When an O vacancy (charge +2; 1.7 Å into the amorphous SiO2 from the interface at the N face (000-1) of GaN; nearest its centre are O at 0.8 Å, Si at 1.5 Å and Ga at 1.8 Å) in a stack of SiO2/GaN structure with polar interfaces is calculated with PBEsol on HSE06 geometries (remark: atoms' shifts narrowly missed their lab check; one small model of the interface; atoms move off their sites), the initial-state O 1s binding energy shift due to the defect, for a single atom 2.6 Å from the defect centre is 1.15 eV, the initial-state N 1s binding energy shift due to the defect, for a single atom 2.8 Å from the defect centre is 1.03 eV, the initial-state O 1s binding energy shift due to the defect, for a single atom 2.9 Å from the defect centre is 1.71 eV, the initial-state N 1s binding energy shift due to the defect, for a single atom 3.0 Å from the defect centre is 1.36 eV, the initial-state O 1s binding energy shift due to the defect, for a single atom 3.2 Å from the defect centre is 0.77 eV and the initial-state Ga 2p binding energy shift due to the defect, for a single atom 3.3 Å from the defect centre is 1.08 eV.

We ran PBEsol on HSE06 geometries on an O vacancy (charge +2; 5.1 Å into the amorphous HfO2 from the interface; nearest its centre are Hf at 2.4 Å, O at 2.4 Å and O at 2.5 Å) in a stack of a-HfO2/a-Al2O3 stack (remark: atoms' shifts narrowly missed their lab check; one small model of the interface; includes a wider rearrangement of the stack) and found that its initial-state O 1s binding energy shift due to the defect, for a single atom 3.4 Å from the defect centre is 0.31 eV, its defect-induced initial-state O 1s binding-energy shift averaged over 2 atoms 3.8 Å from the defect center is 0.21 eV and its initial-state Hf 4f binding energy shift due to the defect, for a single atom 3.9 Å from the defect centre is 0.41 eV.

We ran PBEsol on HSE06 geometries on an O vacancy (charge +2; 0.9 Å into the amorphous HfO2 from the SiO2/HfO2 interface nearest the channel's upper face; nearest its centre are Hf at 2.1 Å, O at 2.1 Å and O at 2.1 Å) in a stack of HfO2/SiO2 on a (110)-oriented silicon substrate (remark: atoms' shifts narrowly missed their lab check; one small model of the interface; includes a wider rearrangement of the stack) and found that its initial-state O 1s binding energy shift due to the defect, for a single atom 2.7 Å from the defect centre is 0.85 eV, its initial-state Hf 4f binding energy shift due to the defect, for a single atom 2.8 Å from the defect centre is 0.23 eV, its defect-induced initial-state O 1s binding-energy shift for one atom 3.0 Å from the defect center (lower-valued of 2 site types at that distance) is 0.12 eV, its initial-state O 1s core-level shift (CLS) in binding energy due to the defect for a single atom at 3.0 Å from its centre (higher in value of 2 inequivalent sites there) is 0.69 eV, its initial-state Hf 4f binding energy shift due to the defect, for a single atom 3.3 Å from the defect centre is 0.08 eV and its initial-state O 1s binding energy shift due to the defect, for a single atom 3.4 Å from the defect centre is 0.10 eV.

When an O vacancy (charge +2; 0.1 Å into the amorphous Al2O3 from the interface; nearest its centre are O at 1.9 Å, Al at 1.9 Å and O at 2.1 Å) in a stack of amorphous Al2O3 on cubic bixbyite In2O3(001) is calculated with PBEsol on HSE06 geometries (remark: atoms' shifts narrowly missed their lab check; one small model of the interface; includes a wider rearrangement of the stack), the initial-state O 1s binding energy shift due to the defect, for a single atom 2.5 Å from the defect centre is -0.79 eV, the initial-state Al 2p binding energy shift due to the defect, for a single atom 2.7 Å from the defect centre is 0.17 eV, the initial-state O 1s binding energy shift due to the defect, for a single atom 2.9 Å from the defect centre is 0.55 eV, the initial-state ΔBE(O 1s) due to the defect (single atom, 3rd highest ΔBE of 3 site types 3.1 Å from defect center) is -0.02 eV, the defect-induced ΔE_B(O 1s) (initial state, one atom 3.1 Å from the defect center, 2nd highest of 3 distinct values there) is 0.10 eV and the defect-induced O 1s core-level binding energy shift (initial-state approximation, single atom at 3.1 Å from the defect centre, highest-valued of 3 groups there) is 0.84 eV.

When a Si dangling bond (backed by three C) with P in place of the Si (charge +1; spin moment 1 μB; 0.9 Å into the 4H-SiC from the interface at the Si face (0001) of 4H-SiC; nearest its centre are P at 0.0 Å, C at 1.8 Å and C at 1.8 Å) in a stack of SiO2 on polar 4H-SiC surfaces is calculated with PBEsol on HSE06 geometries (remark: atoms' shifts narrowly missed their lab check; one small model of the interface), the defect-induced ΔE_B(O 1s) (initial state, averaged over 2 atoms 3.2 Å from the defect center, lower of 2 distinct values there) is 0.43 eV, the initial-state O 1s core-level shift (CLS) in binding energy due to the defect for a single atom at 3.2 Å from its centre (higher in value of 2 inequivalent sites there) is 0.55 eV, the initial-state Si 2p binding energy shift due to the defect, for a single atom 3.2 Å from the defect centre is 0.56 eV, the initial-state Si 2p binding energy shift due to the defect, for a single atom 3.3 Å from the defect centre is 0.63 eV and the initial-state C 1s binding energy shift due to the defect, for a single atom 3.5 Å from the defect centre is 0.47 eV.

When an O vacancy with 2 N in place of 2 O beside it (charge +6; 4.0 Å into the amorphous InGaZnO4 from the interface; nearest its centre are N at 1.0 Å, N at 1.0 Å and O at 2.6 Å) in a stack of simulation model 2 of a non-crystalline SiO2 layer over non-crystalline InGaZnO4 is calculated with PBEsol on HSE06 geometries (remark: atoms' shifts narrowly missed their lab check; one small model of the interface; includes a wider rearrangement of the stack; an unsure alignment; atoms move off their sites; the defect has rebonded away from its first site), the initial-state O 1s binding energy shift due to the defect, for a single atom 3.8 Å from the defect centre is 0.43 eV, the defect-induced initial-state O 1s binding-energy shift averaged over 2 atoms 4.0 Å from the defect center is 0.78 eV, the initial-state Ga 2p binding energy shift due to the defect, for a single atom 4.0 Å from the defect centre is 0.84 eV, the initial-state Ga 2p binding energy shift due to the defect, for a single atom 4.1 Å from the defect centre is 1.00 eV, the initial-state O 1s binding energy shift due to the defect, for a single atom 4.2 Å from the defect centre is 1.65 eV and the initial-state O 1s binding energy shift due to the defect, for a single atom 4.4 Å from the defect centre is 1.57 eV.

We ran PBEsol on HSE06 geometries on an O vacancy with 2 La in place of Hf and Zr beside it (charge -2; 0.8 Å into the orthorhombic Hf0.5Zr0.5O2 from the interface; nearest its centre are La at 1.7 Å, O at 1.9 Å and La at 1.9 Å) in a stack of Hf0.5Zr0.5O2 (orthorhombic, (100) orientation) on SiO2 (amorphous) (remark: atoms' shifts narrowly missed their lab check; one small model of the interface; the alloy is an ordered stand-in) and found that its initial-state O 1s binding energy shift due to the defect, for a single atom 3.0 Å from the defect centre is -0.94 eV, its initial-state Si 2p binding energy shift due to the defect, for a single atom 3.2 Å from the defect centre is -1.80 eV, its defect-induced initial-state O 1s binding-energy shift for one atom 3.2 Å from the defect center (lower-valued of 2 site types at that distance) is -0.56 eV, its initial-state O 1s core-level shift (CLS) in binding energy due to the defect for a single atom at 3.2 Å from its centre (higher in value of 2 inequivalent sites there) is -0.47 eV, its initial-state O 1s binding energy shift due to the defect, for a single atom 3.3 Å from the defect centre is -0.64 eV and its initial-state Hf 4f binding energy shift due to the defect, for a single atom 3.4 Å from the defect centre is -0.34 eV.

When a Si dangling bond (backed by three Si, a model of the Pb1 centre) with added O (charge +1; 0.5 Å into the Si from the interface; nearest its centre are O at 0.8 Å, Si at 0.8 Å and Si at 2.4 Å) in a stack of Si4O5N2 on (001)-oriented Si is calculated with PBEsol on HSE06 geometries (remark: atoms' shifts narrowly missed their lab check; one small model of the interface), the defect-induced initial-state O 1s binding-energy shift for one atom 3.2 Å from the defect center (lower-valued of 2 site types at that distance) is 0.22 eV, the initial-state O 1s core-level shift (CLS) in binding energy due to the defect for a single atom at 3.2 Å from its centre (higher in value of 2 inequivalent sites there) is 0.84 eV, the initial-state O 1s binding energy shift due to the defect, for a single atom 3.3 Å from the defect centre is 0.35 eV, the defect-induced initial-state Si 2p binding-energy shift for one atom 3.8 Å from the defect center (lower-valued of 2 site types at that distance) is 0.28 eV, the initial-state Si 2p core-level shift (CLS) in binding energy due to the defect for a single atom at 3.8 Å from its centre (higher in value of 2 inequivalent sites there) is 0.42 eV and the initial-state N 1s binding energy shift due to the defect, for a single atom 3.8 Å from the defect centre is 0.97 eV.

We ran PBEsol on r²SCAN geometries on an O vacancy (4.4 Å into the monoclinic HfO2(010) from the electrode's outer plane; nearest its centre are Hf at 2.1 Å, Hf at 2.1 Å and Hf at 2.2 Å) in a stack of Mo(110)/m-HfO2(010)/Mo(110) stack with 5.6 extra O atoms per nm² (remark: atoms' shifts narrowly missed their lab check; one small model of the interface) and found that its initial-state O 1s binding energy shift due to the defect, for a single atom 3.7 Å from the defect centre is 0.00 eV.

When S on O's site (charge +2; 0.6 Å into the amorphous Al2O3 from the interface; nearest its centre are S at 0.0 Å, S at 2.0 Å and Al at 2.4 Å) in a stack of a-Al2O3 on monolayer MoS2 is calculated with PBEsol on HSE06+D3(BJ) geometries (remark: atoms' shifts narrowly missed their lab check; one small model of the interface; includes a wider rearrangement of the stack; atoms move off their sites), the initial-state O 1s binding energy shift due to the defect, for a single atom 3.6 Å from the defect centre is 0.87 eV, the initial-state S 2p binding energy shift due to the defect, for a single atom 3.7 Å from the defect centre is 0.50 eV and the initial-state O 1s binding energy shift due to the defect, for a single atom 3.7 Å from the defect centre is 1.17 eV.

We ran PBEsol on HSE06 geometries on an O vacancy (charge +1; spin moment 1 μB; 5.6 Å into the amorphous ZrO2 from the interface; nearest its centre are O at 2.2 Å, Zr at 2.5 Å and O at 2.6 Å) in a stack of amorphous ZrO2 on amorphous Al2O3 (remark: atoms' shifts narrowly missed their lab check; one small model of the interface; includes a wider rearrangement of the stack) and found that its initial-state O 1s binding energy shift due to the defect, for a single atom 2.8 Å from the defect centre is -0.02 eV, its initial-state O 1s binding energy shift due to the defect, for a single atom 2.9 Å from the defect centre is 0.16 eV, its defect-induced initial-state O 1s binding-energy shift for one atom 3.1 Å from the defect center (lower-valued of 2 site types at that distance) is 0.05 eV, its initial-state O 1s core-level shift (CLS) in binding energy due to the defect for a single atom at 3.1 Å from its centre (higher in value of 2 inequivalent sites there) is 0.16 eV, its initial-state Zr 3d binding energy shift due to the defect, for a single atom 3.2 Å from the defect centre is -0.02 eV and its defect-induced initial-state O 1s binding-energy shift for one atom 3.3 Å from the defect center (lower-valued of 2 site types at that distance) is 0.05 eV.

We ran PBEsol on HSE06 geometries on an O vacancy (charge +2; 0.9 Å into the amorphous InGaZnO4 from the interface; nearest its centre are O at 2.2 Å, O at 2.2 Å and O at 2.2 Å) in a stack of a-HfO2/a-InGaZnO4 stack (remark: atoms' shifts narrowly missed their lab check; one small model of the interface; includes a wider rearrangement of the stack) and found that its defect-induced initial-state O 1s binding-energy shift for one atom 2.2 Å from the defect center (lower-valued of 2 site types at that distance) is 0.27 eV, its initial-state ΔBE(O 1s) due to the defect (avg. of 2 atoms, higher ΔBE of 2 site types 2.2 Å from defect center) is 0.48 eV, its initial-state Hf 4f binding energy shift due to the defect, for a single atom 2.3 Å from the defect centre is 0.48 eV, its initial-state ΔBE(Ga 2p) due to the defect (single atom, 3rd highest ΔBE of 3 site types 2.4 Å from defect center) is 0.29 eV, its defect-induced ΔE_B(Ga 2p) (initial state, one atom 2.4 Å from the defect center, 2nd highest of 3 distinct values there) is 0.40 eV and its defect-induced Ga 2p core-level binding energy shift (initial-state approximation, single atom at 2.4 Å from the defect centre, highest-valued of 3 groups there) is 0.56 eV.